crystal & space group & case & method & remark & defect formation enthalpy ΔH$_f$ [eV] \\
\hline
SrCu$_2$Al$_3$ & Cmcm, orthorhombic & neutral Cu$_{i}$, vs. pure elements, 24 atoms/cell & DFT-PBEsol & - & 1.50 \\
AuCuIn$_2$Sn$_4$ & P3m1, trigonal & neutral In$_{Cu}$, vs. pure elements, 32 atoms/cell & hybrid DFT (HSE06) & doubtful: it includes the strain energy of another functional's geometry & 0.52 \\
Zr$_4$ZnO$_2$ & P2$_1$/m, monoclinic & neutral Zr$_{Zn}$, vs. pure elements, 28 atoms/cell & hybrid DFT (HSE06) & doubtful: it includes the strain energy of another functional's geometry & 2.30 \\
Li5PS & P4/mmm & neutral P vacancy, 56-atom cell, from the pure elements & MACE-MPA-0 (machine-learned potential) & - & 3.20 \\
InAl$_5$As$_6$ & C2, monoclinic & neutral V$_{As}$ (next to 4 Al), vs. pure elements, 48 atoms/cell & hybrid DFT (HSE06) & - & 4.59 \\
Na$_2$H$_4$AlO$_4$Cl & P4/nmm, tetragonal & neutral V$_{Cl}$, vs. pure elements, 48 atoms/cell & hybrid DFT (HSE06) & doubtful: it includes the strain energy of another functional's geometry & 4.40 \\
Ba$_2$Pd$_4$AuSn$_3$ & P$\bar{4}$m2, tetragonal & neutral V$_{Sn}$ (4-fold site), vs. pure elements, 40 atoms/cell & PET-MAD-S 1.6 (machine-learned potential) & - & 1.54 \\
ordered Zr$_{0.5}$Ti$_{0.5}$CuSi$_2$ & P4mm, tetragonal & neutral V$_{Zr}$, vs. pure elements, 32 atoms/cell & BLYP & doubtful: it includes the strain energy of another functional's geometry & 3.27 \\
Fe$_2$SnBiO$_6$ & R3, rhombohedral & neutral Bi$_{Sn}$, vs. pure elements, 40 atoms/cell & hybrid DFT (HSE06) & not the ground state; doubtful: it includes the strain energy of another functional's geometry & 0.26 \\
Sc2Rh6B & Fm-3m & neutral Sc-on-Rh antisite, 36-atom cell, from the pure elements & r2SCAN+SOC & doubtful: it includes the strain energy of another functional's geometry & -0.10 \\
cesium strontium trifluoride (CsSrF$_3$) & P4/mbm, tetragonal & neutral V$_{F}$ (4-fold site), vs. pure elements, 40 atoms/cell & hybrid DFT (HSE06) & doubtful: it includes the strain energy of another functional's geometry & 6.45 \\
ordered Hg$_{0.125}$Zn$_{0.875}$Se$_{0.125}$Te$_{0.875}$ & Pm, monoclinic & neutral Hg$_{Zn}$ (site 2 of 7), vs. pure elements, 32 atoms/cell & r2SCAN+SOC & doubtful: it includes the strain energy of another functional's geometry & 0.82 \\
Ta2WSe2Te4 & P3m1 & neutral Ta vacancy (site 2 of 2), 36-atom cell, from the pure elements & r2SCAN+rVV10 & - & 1.85 \\
SbSe2 & - & neutral Sb vacancy in a sheet, 48-atom cell, Se-rich & PET-OMAD-S (machine-learned potential) & - & 2.07 \\
InGaP2 & R3m & neutral P-on-In antisite (site 1 of 4), 48-atom cell, from the pure elements & DFT (LDA) & doubtful: it includes the strain energy of another functional's geometry & 2.06 \\
YScCSe & P6$_3$mc, hexagonal & neutral Y$_{i}$, vs. pure elements, 32 atoms/cell & DFT (LDA) & doubtful: it includes the strain energy of another functional's geometry & 3.40 \\